First-principles data

Compound, Space group, Theory, Volume-normalised absorption cross-section of a small spherical particle in water over 400–700 nm [μm²/μm³], Volume-normalised absorption cross-section of a small spherical particle in water over 700–1350 nm [μm²/μm³]
ScZrCuGa, F-43m, r2SCAN, 17, 5.5